Simulation summary

HISS gives an O vacancy near the interface of orthorhombic Hf0.5Zr0.5O2(100) on amorphous SiO2 (1.8 Å into the orthorhombic Hf0.5Zr0.5O2 from interface 2) (remark: one site in one model; a metastable level in HSE06; the same calculation in HSE06 missed its lab check) a thermodynamic transition level (0/-1) with respect to the valence band maximum of orthorhombic Hf0.5Zr0.5O2 of 5.80 eV and a thermodynamic transition level (-1/-2) with respect to the valence band maximum of orthorhombic Hf0.5Zr0.5O2 of 5.73 eV.